First-principles data

scalar-relativistic r2SCAN run on isolated neutral K–Mn diatomic system, lowest electronic state found, relative to the separated-atom limit (remark: not checked against measurements) finished: two-body interaction energy at 0.2 Å separation = 9060.1 eV, two-body interaction energy at 0.25 Å separation = 5669.8 eV, two-body interaction energy at 0.3 Å separation = 3702.7 eV, two-body interaction energy at 0.35 Å separation = 2490.9 eV, two-body interaction energy at 0.4 Å separation = 1730.6 eV, two-body interaction energy at 0.45 Å separation = 1246.0 eV
r2SCAN+rVV10 run on amorphous SiO₂ with 4.1 OH/nm², loss peak (mostly the O-H stretch of hydrogen-bonded OH bonded to Hf and Si) in the infrared difference spectrum (after less before, reacting groups only, field normal to the surface, 20 cm-1 line width) of the step O-H* + O-HfCl3* → (O)2HfCl2* + HCl (earlier: HfCl4 binds at O-H and loses Cl as HCl), simulation cell of 1.5 nm² (remark: not checked against measurements; one small patch, and a learned potential made the glass; the product may have lower forms) finished: decrease in IR intensity per cell (single-line equivalent, matched by peak height) = 96 km/mol
r2SCAN-D4//ωB97X-D3(BJ) run on gas-phase dissociative electron attachment e⁻ + SiH3(NMe2) → SiH3⁻ + NMe2 (remark: not checked against measurements) finished: minimum energy thermochemically required for the reaction at 0 K = 2.17 eV
r2SCAN on r2SCAN+rVV10 geometries run on amorphous TiSi2O6, reaction Ti-O + H2O → Ti-OH + H-O of one molecule with one Ti-O bond, at one 1.75 Å bond picked for a low transition state, with the attacked Ti bonded to 4 O, and the leaving O to 2 Ti at an angle of 99° to the bond (remark: barely checked against measurements; a learned potential made the glass; other bonds change too; probably about 0.2 eV too low, to judge by coupled cluster on molecules; the search is unsure in glasses with a metal; the attacked bond doesn't fully break; counted from a lower form of the glass) finished: barrier height ΔE‡ relative to the infinitely separated molecule and glass = -0.15 eV
r2SCAN run on amorphous In-Ga-Zn oxide (In:Ga:Zn = 3:1:2), In atom (with a share of the trapped electrons; neighbours O at 2.15, 2.16, 2.23, 2.27 and 2.30 Å; nearest metal In at 2.96 Å; 4.3 Å from the defect) at interstitial H (charge -1; as a hydroxyl; nearest metals In at 2.7 Å, In at 2.8 Å, In at 2.8 Å, Ga at 2.9 Å and Zn at 3.3 Å) (remark: such values missed their lab check, which had only other elements; a learned potential made the glass; it may ionize in a larger cell; metals trap two of the electrons, and in HSE06 such forms are almost never as stable as charge +1) finished: C_Q(¹¹⁵In) = 168 MHz, η (EFG) = 0.26
RPBE + Boltzmann transport with electron-phonon scattering run on Al (Fm-3m) (remark: the same calculation in r2SCAN missed its lab check on Hall coefficients for a constant mean free path) finished: weak-field ordinary Hall coefficient at 295 K = -0.323 ×10⁻¹⁰ m³/C, Hall mobility limited by electron-phonon scattering at T = 295 K = 13 cm² V⁻¹ s⁻¹
scalar-relativistic Hartree-Fock run on isolated neutral Zr–Nb diatomic system, lowest electronic state found, head-on collision, vs. center-of-mass energy (remark: not checked against measurements) finished: closest-approach distance at 3000 eV = 0.4685 Å
B2GP-PLYP-D3(BJ)//ωB97X-D3(BJ) run on gaseous SiF2I2, name: difluorodiiodosilane (remark: not checked against measurements) finished: adiabatic EA = 1.30 eV, first VDE of the corresponding monoanion = 2.66 eV
r2SCAN on r2SCAN+rVV10 geometries run on amorphous Al2O3 with 7.2 OH per nm², O atom (in a molecule with no bond to the surface; bonded to H and O; accepting an H bond from O, donating an H bond to O; one of 2 alike) of intact adsorbed H2O2, coverage 0.90 per nm² (remark: one small patch, and a learned potential made the glass; the surface is metastable, as it has a lower form) finished: Q_Bader of O (ground state) = -0.71 e
r2SCAN+rVV10//rev-vdW-DF2 run on adsorbed H atom on B-precovered Rh(111), B precoverage 23.5 × 10¹⁴ cm⁻², A = 1.57 nm² (remark: the same calculation in rev-vdW-DF2 missed its lab check on clean surfaces; the layer has a lower arrangement that the search missed; the search may have missed a lower arrangement of the layer; the slab's lower magnetic state isn't used; the clean surface's cell may differ in width) finished: shift in adsorption energy vs. the clean surface (positive if weaker) = -0.06 eV
rev-vdW-DF2 run on adlayer of NiCp on Ni-terminated δ-Ni2Si(100) (axes b < a < c), A = 1.05 nm² (remark: not checked against measurements; lies above a mixture of thinner and denser layers in rev-vdW-DF2) finished: mean formation energy per adsorbate at 2.9 per nm², against Ni(s), CH₄(g) and H₂(g) = 4.78 eV
a mean-field microkinetic model on rev-vdW-DF2 (worse than guessing on published processes) run on thermal ALD of Mo on Mo(111) from Mo((CH3)3CN)2(N(CH3)2)2, then B2H6, doses: 10 Pa for 2 s then 100 Pa for 10 s, with 5 s purges (remark: this model missed its lab check; the model has no sink for the precursor's carbon, so any that stays limits growth; saturation is unsure, as dense layers rebuild the surface; no growth of Mo, with solid B favoured; that may be false, as this functional puts deposition too far uphill) finished: net number of Mo atoms deposited per unit area per cycle at 300 °C = 0.00 atoms/nm², net number of Mo atoms deposited per unit area per cycle at 400 °C = 0.00 atoms/nm²